## CaMnAsH (P4/nmm)
PBEsol results
C13: 48.10 GPa
C33: 81.57 GPa
C44: 61.97 GPa
maximum local spin moment: 1.777 Bohr magnetons
magnetocrystalline anisotropy K per atom (K > 0 for an easy axis): 0.071 meV atom⁻¹
MAE density (easy axis if positive): 0.776 MJ/m³

## FrCs2Ag3Sb2 (R-3m)
PBEsol results
formation energy from the elements: -0.31 eV atom⁻¹